When tetragonal V5Si3 is calculated with r2SCAN, the bulk modulus B0 is 208 GPa.
We ran r2SCAN on Mo3CoB3 (space group Cmcm, #63) and found that its bulk modulus B0 is 327 GPa.
We ran r2SCAN on PrHfSbO6 (space group P312, #149) and found that its bulk modulus B0 is 145 GPa.
When NbV2C (space group Cmcm, #63) is calculated with r2SCAN, the bulk modulus B0 is 256 GPa.